First-principles data

Ti [P63/mmc], Sb migration by the vacancy mechanism, on Ti's site, paired with a vacancy of Ti / r²SCAN / magnetic moment of Sb (in the lowest state): 0 μB / relaxation volume (in the lowest state): -2.5 Å³ / shortest Sb-Ti distance (in the lowest state): 2.87 Å